Computed values

ordered In0.25Al0.75As (P-43m, cubic), Ti interstitial defect, atomically ordered alloy; r²SCAN; net atomic charge of Ti from Bader analysis, defect charge state +4: 1.49 e; net atomic charge of Ti from Bader analysis, defect charge state +3: 1.38 e; net atomic charge of Ti from Bader analysis, defect charge state +2: 1.18 e; net atomic charge of Ti from Bader analysis, defect charge state +1: 0.96 e
paraguanajuatite (Bi2Se3), Ti substituting for Bi; r2SCAN+rVV10; net atomic charge of Ti from Bader analysis, defect charge state +1: 1.74 e